First-principles data

According to GGA-PBE, Mn2Co2N (manganese cobalt nitride) (Cmmm, no. 65) (+1.5% uniaxial strain parallel to [100]) (remark: doubtful) has a spin polarization near the Fermi level of 25.55 %. At the GGA-PBE level, TiCr3N4 (titanium chromium nitride) (Pm-3m, no. 221) shows a spin polarization near the Fermi level of 38.55 % and a largest local magnetic moment (spin contribution) of 2.431 Bohr magnetons.